the gallium aluminum nitride GaAl3N4 [Cm, no. 8] was studied in DFT (r2SCAN), where its lattice thermal conductivity along the most conductive direction at room temperature (r2SCAN) equals 173.15 W/m-K. AgMg2AlTe4 [I-42m] was studied in DFT (r2SCAN), where its lattice thermal conductivity along the most conductive direction at room temperature (r2SCAN) equals 2.90 W/m-K. CaSc2O4 [Pnma] was studied in DFT (r2SCAN), where its lattice thermal conductivity along the most conductive direction at room temperature (r2SCAN) equals 11.41 W/m-K.